Calculated properties

## BaY3F11 (space group Pmma)
DFT (r2SCAN) results
Bader volume averaged over Ba sites: 25.8 Å3
Bader volume averaged over Y sites: 12.6 Å3
Bader volume averaged over F sites: 18.3 Å3

## BaMg2Ga2N4 (space group Cm)
DFT (r2SCAN) results
Bader volume averaged over Ba sites: 21.8 Å3
Bader volume averaged over Mg sites: 5.3 Å3
Bader volume averaged over Ga sites: 10.1 Å3
Bader volume averaged over N sites: 16.9 Å3

## Ba4Pt3O9 (space group P1)
DFT (r2SCAN) results
Bader volume averaged over Ba sites: 23.3 Å3
Bader volume averaged over Pt sites: 14.9 Å3
Bader volume averaged over O sites: 13.0 Å3

## Cu2PdAsSe4 (space group I-4)
DFT (r2SCAN) results
Bader volume averaged over Cu sites: 14.9 Å3
Bader volume averaged over Pd sites: 21.6 Å3
Bader volume averaged over As sites: 20.6 Å3
Bader volume averaged over Se sites: 26.2 Å3

## HgMnF2 (space group R-3m)
r2SCAN+U+rVV10 results
Bader volume averaged over Hg sites: 35.0 Å3
Bader volume averaged over Mn sites: 10.8 Å3
Bader volume averaged over F sites: 15.5 Å3

## Fe4As3 (space group C2/m)
DFT (r2SCAN) results
Bader volume averaged over Fe sites: 11.1 Å3
Bader volume averaged over As sites: 19.0 Å3

## Ag2CuNiF6 (space group P2_1/c)
r2SCAN+U results
Bader volume averaged over Ag sites: 17.8 Å3
Bader volume averaged over Cu sites: 8.6 Å3
Bader volume averaged over Ni sites: 8.4 Å3
Bader volume averaged over F sites: 11.6 Å3

## ScZr2Ni4Ge4 (space group Immm)
DFT (r2SCAN) results
Bader volume averaged over Sc sites: 11.2 Å3
Bader volume averaged over Zr sites: 13.6 Å3
Bader volume averaged over Ni sites: 13.3 Å3
Bader volume averaged over Ge sites: 18.4 Å3